First-principles data

formula & symmetry & case & functional & remark & net spin moment of the cell [μB] & largest spin moment on one atom [μB] \\
\hline
Mg6NiO8 & Fm-3m, no. 225 & neutral interstitial Li, supercell size: 60 atoms & PBEsol+U & - & 1 & 0.953 \\
SnGe3Si2N8 & R-3m & neutral Si vacancy, 56-atom cell & optB88-vdW & doubtful: the moment doesn't fit the electron count, so bands are partly filled on this k-mesh & 3.444 & 0.476 \\